Computed values

Calculations on the reaction Mo(cht)(CO)3 → Mo(cht)(CO)2* + CO (Mo(cht)(CO)3 = tricarbonyl(cycloheptatriene)molybdenum) on a-MoO3 with 4.1 OH/nm² (Mo native oxide model) (at a gas pressure of 10 Pa, in a 1.46 nm² simulation cell) with transition-state theory on HSE06-D3(BJ)//r2SCAN+rVV10 (remark: r2SCAN+rVV10 missed its lab check on sticking probabilities; an upper limit; from a constrained structure, not a true saddle; one patch of a glass that a learned potential made; with estimated vibrations) yield a log10 γ (γ = reaction probability per collision) at 250 °C of -3.2.
With transition-state theory with Eckart tunneling on ωB97M-V//ωB97X-D3(BJ), we obtain for the gas-phase oxidative addition Rh(acac) + N2H4 → Rh(acac)(NH2)2 (acac: acetylacetonate) (remark: this method missed its lab check on rates; a ground state's spin is unsure; may be far slower at low pressure) a log10 of the ratio of reaction rate to collision rate at 100 °C in the high-pressure limit of -8.1, a log10 of the ratio of reaction rate to collision rate at 200 °C in the high-pressure limit of -7.5, a log10 of the ratio of reaction rate to collision rate at 300 °C in the high-pressure limit of -7.1 and a log10 of the ratio of reaction rate to collision rate at 400 °C in the high-pressure limit of -6.7.
Calculations on the vapor-phase exchange reaction of NbI5 with SiH3N(CH3)2 yielding Nb(N(CH3)2)I4 and SiH3I with transition-state theory with Eckart tunneling on ωB97M-V//ωB97X-D3(BJ) (remark: not checked against measurements) yield a log10 of the ratio of reaction rate to collision rate at 100 °C in the high-pressure limit of -13.8, a log10 of the ratio of reaction rate to collision rate at 200 °C in the high-pressure limit of -12.5, a log10 of the ratio of reaction rate to collision rate at 300 °C in the high-pressure limit of -11.6 and a log10 of the ratio of reaction rate to collision rate at 400 °C in the high-pressure limit of -10.9.
Calculations on the reaction O-H* + MoOF4 → O-MoOF3* + HF on β-Si3N4(0001) with 6.0 OH and 6.0 NH per nm² (1.50 nm² cell, gas at 10 Pa) with transition-state theory on optB88-vdW//r2SCAN+rVV10 (remark: r2SCAN+rVV10 missed its lab check on sticking probabilities; from a constrained structure, not a true saddle; the slab has a lower form; with estimated vibrations) yield a log10 γ (γ = reaction probability per collision) at 250 °C of -4.7.
With transition-state theory on optB88-vdW//r2SCAN+rVV10, we obtain for the reaction MoO2Cl2 → MoO2Cl* + Cl* at a full inhibitor layer of isopropanol (bound by iPrOH → C3H7O* + ½ H2; 3.9 per nm²), less one molecule per cell, on clean Mo(110) (at a gas pressure of 10 Pa, in a 1.54 nm² simulation cell) (remark: not checked against measurements; an upper limit; with estimated vibrations) a log10 γ (γ = reaction probability per collision) at 400 °C of 0.0.
With transition-state theory with Eckart tunneling on ωB97M-V//ωB97X-D3(BJ), we obtain for the protolytic elimination of HF from TiF4 + HCOOH to form Ti(HCOO)F3 in the gas phase (remark: this method missed its lab check on rates) a log10 of the ratio of reaction rate to collision rate at 100 °C in the high-pressure limit of -8.6, a log10 of the ratio of reaction rate to collision rate at 200 °C in the high-pressure limit of -7.7, a log10 of the ratio of reaction rate to collision rate at 300 °C in the high-pressure limit of -7.1 and a log10 of the ratio of reaction rate to collision rate at 400 °C in the high-pressure limit of -6.7.
With transition-state theory with Eckart tunneling on ωB97M-V//ωB97X-D3(BJ), we obtain for the protolytic elimination of HCl from GeCl4 + HI to form GeCl3I in the gas phase (remark: this method missed its lab check on rates) a log10 of the ratio of reaction rate to collision rate at 100 °C in the high-pressure limit of -23.8, a log10 of the ratio of reaction rate to collision rate at 200 °C in the high-pressure limit of -19.5, a log10 of the ratio of reaction rate to collision rate at 300 °C in the high-pressure limit of -16.7 and a log10 of the ratio of reaction rate to collision rate at 400 °C in the high-pressure limit of -14.7.
Calculations on the gas-phase reaction HfCpCl3 + cyclo[OSiH2OSiH2] → Hf(OSiH2OSiH2(cyclo[CHCHCHCHCH]))Cl3 (second reactant: a molecular model of a siloxane ring of two Si; surface modeled: silica) with transition-state theory with Eckart tunneling on ωB97M-V//ωB97X-D3(BJ) (remark: not checked against measurements) yield a log10 of the ratio of reaction rate to collision rate at 100 °C in the high-pressure limit of -15.8, a log10 of the ratio of reaction rate to collision rate at 200 °C in the high-pressure limit of -13.7, a log10 of the ratio of reaction rate to collision rate at 300 °C in the high-pressure limit of -12.4 and a log10 of the ratio of reaction rate to collision rate at 400 °C in the high-pressure limit of -11.4.